Compound	Symmetry	System	Functional	Electron affinity [eV]
Hg2ZnTe3	P3m1	(11-20) surface, 9.0 Å film	GGA-PBEsol	4.1